{"formula": "ordered HfS1.5Se0.5", "sg": "R3m", "case": "on the lattice of Mo2S3Se", "xc": "r2SCAN+D3(BJ)", "mean NN distance [Å]": 2.486, "mean Hf-site bond distance (CN = 6) [Å]": 2.501}
{"formula": "CsCl-type CoFe", "case": "+1.6% uniaxial strain along [001], other dimensions held", "xc": "GGA-PBEsol", "mean NN distance [Å]": 2.437, "shortest Co–neighbor distance in the first coordination shell [Å]": 2.437, "longest center-to-vertex distance in the Co coordination polyhedron [Å]": 2.437}
{"formula": "Ru3MoN2", "sg": "P3m1", "case": "on the lattice of Ta3MoN2", "xc": "r²SCAN", "remark": "doubtful: a control may not isolate what it is meant to, or may not be quite as described", "mean NN distance [Å]": 2.059, "mean Ru-site bond distance (CN = 3) [Å]": 2.102}
{"formula": "TiSnPtS6", "sg": "R3", "case": "+2% biaxial strain in the (0001) plane, other dimensions held", "xc": "HSE06+D3", "mean NN distance [Å]": 2.413, "shortest Sn–neighbor distance in the first coordination shell [Å]": 2.553, "longest center-to-vertex distance in the Sn coordination polyhedron [Å]": 2.569}
{"formula": "ε-MoO3", "case": "+4.5% shear strain between [100] and [010]", "xc": "r2SCAN+rVV10", "mean NN distance [Å]": 1.759, "shortest O–neighbor distance in the first coordination shell [Å]": 1.674, "longest center-to-vertex distance in the O coordination polyhedron [Å]": 1.945}
{"formula": "GeCu2O4", "sg": "C2/c", "case": "-1.5% biaxial strain in the (110) plane, other dimensions held", "xc": "HSE06", "mean NN distance [Å]": 1.806, "shortest Cu–neighbor distance in the first coordination shell [Å]": 1.924, "longest center-to-vertex distance in the Cu coordination polyhedron [Å]": 1.939}
{"formula": "LaPdCuLi", "sg": "R3m", "case": "+1.2% shear strain between [11-20] and [1-100]", "xc": "r²SCAN", "mean NN distance [Å]": 2.663, "shortest Li–neighbor distance in the first coordination shell [Å]": 2.554, "longest center-to-vertex distance in the Li coordination polyhedron [Å]": 2.580}
{"formula": "Zr2NiSbP", "sg": "P6_3/mmc", "case": "on the lattice of Zr2NiAsP", "xc": "r²SCAN", "mean NN distance [Å]": 2.527, "mean Sb-site bond distance (CN = 6) [Å]": 2.782}
{"formula": "epsilon-FeSi-type NiSi", "case": "+4.5% shear strain between [001] and [110]", "xc": "r²SCAN", "mean NN distance [Å]": 2.335, "shortest Ni–neighbor distance in the first coordination shell [Å]": 2.308, "longest center-to-vertex distance in the Ni coordination polyhedron [Å]": 2.438}
{"formula": "CaAu3Ga", "sg": "I4mm", "case": "on the lattice of SrAu3Ga", "xc": "GGA-PBEsol", "mean NN distance [Å]": 2.669, "mean Ca-site bond distance (CN = 16) [Å]": 3.450}
{"formula": "Pd8AuGe2", "sg": "C2/m", "case": "+3% biaxial strain in the (001) plane, other dimensions held", "xc": "r²SCAN", "mean NN distance [Å]": 2.508, "shortest Ge–neighbor distance in the first coordination shell [Å]": 2.434, "longest center-to-vertex distance in the Ge coordination polyhedron [Å]": 2.751}
{"formula": "ordered Sn0.625Ge0.375O", "sg": "I4mm", "case": "on the lattice of Pb5Ge3O8", "xc": "r²SCAN", "mean NN distance [Å]": 2.140, "mean Sn-site bond distance (CN = 4) [Å]": 2.242}
{"formula": "HfCr2TiN2", "sg": "Pm", "case": "+1.5% shear strain between [100] and [010]", "xc": "GGA-PBEsol", "mean NN distance [Å]": 1.997, "shortest Cr–neighbor distance in the first coordination shell [Å]": 1.942, "longest center-to-vertex distance in the Cr coordination polyhedron [Å]": 1.982}
{"formula": "KScTe2", "sg": "R-3m", "case": "on the lattice of RbScTe2", "xc": "GGA-PBEsol", "mean NN distance [Å]": 3.096, "mean K-site bond distance (CN = 6) [Å]": 3.542}
{"formula": "Cd2Sn5S7", "sg": "R3m", "case": "on the lattice of Cd2Zn5S7", "xc": "r²SCAN", "mean NN distance [Å]": 2.466, "mean Sn-site bond distance (CN = 4) [Å]": 2.565}
{"formula": "CrCu2ZnN", "sg": "P4/mmm", "case": "-4.5% biaxial strain in the (001) plane, other dimensions held", "xc": "GGA-PBEsol", "mean NN distance [Å]": 2.009, "shortest Cr–neighbor distance in the first coordination shell [Å]": 1.874, "longest center-to-vertex distance in the Cr coordination polyhedron [Å]": 1.874}
{"formula": "InMgSb", "sg": "R3m", "case": "-3.6% biaxial strain in the (0001) plane, other dimensions held", "xc": "r²SCAN", "mean NN distance [Å]": 2.908, "shortest Sb–neighbor distance in the first coordination shell [Å]": 2.882, "longest center-to-vertex distance in the Sb coordination polyhedron [Å]": 3.210}
{"formula": "Y3LuSc2O9", "sg": "P3m1", "case": "on the lattice of La3LuSc2O9", "xc": "HSE06", "mean NN distance [Å]": 2.265, "mean Y-site bond distance (CN = 7) [Å]": 2.430}
{"formula": "wolframite-type ScTaO4", "sg": "P2/c", "case": "+2.4% uniaxial strain along [010], other dimensions held", "xc": "HSE06", "mean NN distance [Å]": 1.960, "shortest Ta–neighbor distance in the first coordination shell [Å]": 1.897, "longest center-to-vertex distance in the Ta coordination polyhedron [Å]": 2.145}
{"formula": "Cs4Hg2AsSb", "sg": "Amm2", "case": "on the lattice of Cs4Au2AsSb", "xc": "r²SCAN", "mean NN distance [Å]": 3.146, "mean Hg-site bond distance (CN = 2) [Å]": 2.719}
{"formula": "Nb2PbC", "sg": "P6_3/mmc", "case": "on the lattice of Nb2GaC", "xc": "r²SCAN", "mean NN distance [Å]": 2.324, "mean Pb-site bond distance (CN = 12) [Å]": 3.017}
{"formula": "CdCr2GeO6", "sg": "R3", "case": "on the lattice of CdCr2SnO6", "xc": "GGA-PBEsol", "mean NN distance [Å]": 1.990, "mean Ge-site bond distance (CN = 6) [Å]": 1.959}
{"formula": "Co2C", "sg": "Pnnm", "case": "+1.6% uniaxial strain along [001], other dimensions held", "xc": "r²SCAN", "mean NN distance [Å]": 1.887, "shortest C–neighbor distance in the first coordination shell [Å]": 1.887, "longest center-to-vertex distance in the C coordination polyhedron [Å]": 1.903}
{"formula": "NaBiTi2O6", "sg": "R3", "case": "+2.4% biaxial strain in the (0001) plane, other dimensions held", "xc": "r²SCAN", "mean NN distance [Å]": 1.984, "shortest Bi–neighbor distance in the first coordination shell [Å]": 2.280, "longest center-to-vertex distance in the Bi coordination polyhedron [Å]": 2.534}